## RaAlInTe4 (No. 23), uniaxial strain ε = +1.2% along [100]
PBEsol results
calculated band gap: 1.15 eV